r2SCAN ΔSCF on HSE06 geometries run on amorphous Al2O3 on amorphous InGaZnO4, Ga atom (bonded to 3 O at 1.80 to 1.94 Å and 1 N at 1.85 Å; bonded to the added N; 0.7 Å into the amorphous InGaZnO4 from the interface) at an O vacancy with 2 N in place of 2 O beside it (charge +2; 0.8 Å into the amorphous InGaZnO4 from the interface) in a stack (remark: atoms' shifts narrowly missed their lab check; one small model of the interface; includes a wider rearrangement of the stack) finished: Ga 2p core-level shift relative to the same atom in the defect-free structure = 0.72 eV
PBEsol run on tin diffusing along a symmetric Σ3 (112)[1-10] tilt grain boundary in BCC molybdenum (remark: the same calculation in r2SCAN missed its lab check) finished: total activation energy for diffusion along [1-10] = 3.85 eV, total activation energy for diffusion along [11-1] = 3.56 eV, minimum activation energy over directions, referenced to bulk diffusion = -0.43 eV, Ea,gb(min) − Ea,bulk + ΔE_seg = -0.66 eV
RPBE on r2SCAN geometries run on intermetallic Ru2Al3 (I4/mmm, no. 139), gallium diffusion by exchange with a vacancy, substitutional on the Ru site, paired with V_Ru (remark: not checked against measurements) finished: binding energy of the solute–vacancy pair (positive values mean binding) = 0.42 eV
r2SCAN+rVV10//rev-vdW-DF2 run on HCOO adsorbed on Ru(0001) precovered with 1.3 cod per nm², 1.59 nm² cell, cod: 1,5-cyclooctadiene (remark: the same calculation in rev-vdW-DF2 missed its lab check on clean surfaces) finished: E_f [H2O(g)/CH4(g)/H2(g) reference] = 0.74 eV
TASK on r2SCAN geometries run on GaP:Sn (F-43m, [Sn] = 1.5×10²¹ cm⁻³, 6.25% of the Ga sublattice), periodically repeated neutral dopants, lattice constants fixed at the undoped r2SCAN values, no SOC (remark: not checked against measurements) finished: Fermi level relative to the conduction band minimum in the rigid-band model of the undoped host with the same number of electrons = 0.314 eV, density of states at EF with the host bands unperturbed and EF shifted to give the same electron concentration = 9.7e+21 per eV per cm³
r2SCAN on HSE06 geometries run on 2H-AlN, lithium-on-aluminum substitution adjacent to a sulfur-on-nitrogen substitution, charge 0, spin 1/2, about Cs symmetry, nucleus: Al with 4 N at 1.89 to 1.90 Å, 1.89 Å from the atom with the most spin (remark: the isotropic part lacks core polarization) finished: ²⁷Al Fermi contact coupling A_iso = -24.9 MHz, ²⁷Al anisotropic hyperfine constant b (A∥ = a + 2b) = 0.47 MHz
G0W0@ωB97X-D3(BJ)//ωB97X-D3(BJ) run on gaseous SnHEt2, name: diethylhydridotin (remark: not checked against measurements) finished: ionization energy of occupied level 13, counted from the highest, degenerate levels grouped = 15.5 eV, ionization energy of occupied level 14, counted from the highest, degenerate levels grouped = 15.8 eV, ionization energy of occupied level 15, counted from the highest, degenerate levels grouped = 20.1 eV, ionization energy of occupied level 16, counted from the highest, degenerate levels grouped = 24.0 eV
r²SCAN run on V_O–NH complex near the o-HfO2(100)/a-SiO2 interface, offset 0.3 Å from interface no. 1 toward the interior of the orthorhombic HfO2 (remark: one site in one model; the passivant doesn't stay bonded at the defect; includes a wider rearrangement of the stack; its depth differs with its charge; the same calculation in HSE06 missed its lab check) finished: defect charge transition energy (+4/+3) above the valence band edge of orthorhombic HfO2 = 0.35 eV, defect charge transition energy (+3/0) above the valence band edge of orthorhombic HfO2 = 0.93 eV
r²SCAN run on diffusion of the pair of substitutional Mn and a vacancy on Ru sites along the Σ3 (111)[1-10] symmetric tilt grain boundary in CsCl-type RuAl (remark: not checked against measurements) finished: Em along [1-10] = 2.53 eV, Em along [11-2] = 2.53 eV, migration barrier along the easiest direction, referenced to bulk = 0.21 eV, migration barrier in the easiest direction minus the bulk's, plus the segregation energy = -0.54 eV
r²SCAN run on SiC (P63mc), Sn on Si's site at the C core of the Frank partial of vacancy type, 4H polytype, Burgers vector 1/4[0001], line along ⟨11-20⟩, fault plane (0001), lowest core structure found, one defect per 12.3 Å of line (remark: this method missed its lab check in Si) finished: binding energy to the dislocation in charge state 0 (positive = attractive) = 1.44 eV
PBEsol on r2SCAN+rVV10 geometries run on perovskite (CaTiO3)_8 containing 2 Ca-site Bi and 2 Ti-site Sc, single stress-free SQS cell, P1, axes apc ≤ bpc ≤ cpc (remark: not checked against measurements) finished: average BEC of Bi along a = 4.96 e, site-averaged b-axis Born effective charge of bismuth = 4.29 e, average c-axis Born charge of bismuth = 4.29 e, average BEC of Ca along a = 2.47 e, site-averaged b-axis Born effective charge of calcium = 2.57 e, average c-axis Born charge of calcium = 2.59 e
RPBE//rev-vdW-DF2 run on CH2CO(a) → CHCO(a) + H(a) on the Cu(111) facet (remark: not checked against measurements) finished: reaction energy with each species adsorbed separately = 0.06 eV
HSE06 on r2SCAN geometries run on amorphous In-Ga-Zn-O (In:Ga:Zn = 10:1:1), Zn atom (bonded to 4 O; 1.94 Å from the defect) at an O vacancy (charge +2; the missing O was bonded to 2 In and 1 Zn; nearest metals Zn at 1.9 Å, In at 2.2 Å, In at 2.3 Å, In at 3.2 Å and In at 3.5 Å) (remark: such values missed their lab check; a learned potential made the glass) finished: nuclear quadrupole coupling constant C_Q of ⁶⁷Zn = -23.2 MHz
PBEsol on r2SCAN geometries run on clean m-ZrO2(-111), recoil ejection of Zr from the surface, PKA: Zr with 6 Zr–O bonds to the surface, depth from topmost atom: 0.90 Å, direction: outward normal, cell: 1.33 nm², temperature: 0 K (remark: not checked against measurements; the free atom's calculated spin isn't the real one's) finished: frozen-geometry removal energy E_rem of neutral Zr = 24.06 eV
LAK on r2SCAN geometries run on amorphous InGaO_x (In/Ga = 1/5), Ga atom (bonded to 4 O; to 5 O without the defect; 3.75 Å from the defect) at interstitial H (charge -1; as a hydroxyl; nearest metals Ga at 2.2 Å, Ga at 2.3 Å, In at 2.7 Å, Ga at 3.3 Å and Ga at 3.6 Å) (remark: such values missed their lab check; a learned potential made the glass; the structure isn't a minimum in HSE06; it may ionize in a larger cell; metals trap two of the electrons, and in HSE06 such forms are almost never as stable as charge +1) finished: C_Q (e²qQ/h) of ⁷¹Ga = 19.5 MHz
a mean-field microkinetic model on rev-vdW-DF2 (worse than guessing on published processes) run on thermal ALD of Ni on Ni(111) using Ni(CH2CHCH2)2 and CH3CH2OH, doses: 10 Pa for 2 s then 100 Pa for 10 s, with 5 s purges (remark: this model missed its lab check; may miss an oxide, with no Hubbard U; the model has no sink for the precursor's carbon, so any that stays limits growth; by-products leave only because the model's crowding weakens their binding; unlimited, CVD-like growth from an endless supply of gas, with solid C favoured) finished: net Ni atom uptake per ALD cycle at 300 °C = 0.86 atoms/nm², net Ni atom uptake per ALD cycle at 400 °C = 7.0 atoms/nm²